Computed values

With r2SCAN, we obtain for CoGa2 (space group P4/mmm) a theoretical density of 7.84 g/cm³, a decomposition energy ΔEd (compound minus competing phases) of 46 meV atom⁻¹, a cohesive energy of the solid of 3.63 eV/atom and an electronic density of states at the Fermi level N(EF) of 0.32 per eV per atom.